Calculated properties

* freestanding anatase-phase (I41/amd) TiO2 nanosheet with (112) faces and 6 cation layers, ε_xx = ε_yy = -2%, clean slab: one-shot HSE06 on r²SCAN+rVV10 orbitals and geometries (remark: not checked against measurements; these methods wrongly put other TiO2 phases below rutile) energy relative to the bulk rutile (P42/mnm) phase without strain 199.4 meV per cation, energy of the equally strained crystal that it was cut from relative to the bulk rutile (P42/mnm) phase without strain -71.7 meV per cation